First-principles data

Formula & Space group & Case & Theory & E_surf [J m-2] \\
\hline
Ta4W5 & I4/mmm & (310) slab & r2SCAN & 3.54 \\